| Crystal | Space group | System | Method | Longest distance from Te to its first shell of neighbours [Å] |
|---|---|---|---|---|
| indium(III) telluride | Cmc2₁ | (001) biaxial strain, ε = -0.5% | HSE06+D3 | 3.058 |